Calculated properties

Calculations on Al2 Ga1 Zn2 (I4/mmm) with PET-MAD-S 1.6 (machine-learned potential) (remark: without LO-TO splitting) yield a top optical phonon of 341 cm⁻¹.